DFT results

Crystal	Symmetry	Case	Theory	Remark	Result
Mg3CdHg4Se8	C2	-	DFT (PBEsol)	-	hole effective mass (harmonic mean over directions) 0.519 m₀; E_mix (ref. MgHgSe2 and CdHgSe2, both C2/c) 2.079 meV atom⁻¹
La3Al3Ga2SnO14	P321	-	DFT (PBEsol)	doubtful	hole effective mass (harmonic mean over directions) 3.114 m₀
Na6LaLuAs4	C2/m	-	r2SCAN meta-GGA	-	hole effective mass (harmonic mean over directions) 0.576 m₀
RbCdBiBrCl5	P1	-	r2SCAN meta-GGA	doubtful	hole effective mass (harmonic mean over directions) 6.182 m₀
GaSO3H	P-1	-	MS2	-	hole effective mass (harmonic mean over directions) 2.861 m₀
BaPbO2	Pmc21	-	rev-vdW-DF2	doubtful	hole effective mass (harmonic mean over directions) 0.496 m₀
Mg2Cd4S4TeSe	Cm	-	GLLB-SC	-	hole effective mass (harmonic mean over directions) 0.523 m₀
Ca2ZnO3	Cmc21	-	EV93	doubtful	hole effective mass (harmonic mean over directions) 2.306 m₀
Cs4KH5	R-3m	-	GAM	doubtful	hole effective mass (harmonic mean over directions) 0.789 m₀
Mg2PbS3	P-3m1	-	WC	-	hole effective mass (harmonic mean over directions) 0.409 m₀
Li3AgBi4Zr2O8Se4	C222	-	DFT (PBEsol)	doubtful	hole effective mass (harmonic mean over directions) 0.601 m₀
Na2Nb2Se3S	P3m1	-	WC	-	hole effective mass (harmonic mean over directions) 0.711 m₀
Ag2PdSnF8	P-1	-	vdW-DF2	doubtful	hole effective mass (harmonic mean over directions) 4.346 m₀
Ca4BiTe2Br	I4/mmm	-	GAM	doubtful	hole effective mass (harmonic mean over directions) 0.426 m₀
ZnCd3Ge4N8	P1	-	r2SCAN meta-GGA	doubtful	hole effective mass (harmonic mean over directions) 1.292 m₀
Mg2Ga2S5	P-3m1	2D sheet, 1L	TASK	-	hole effective mass (harmonic mean over directions) 0.654 m₀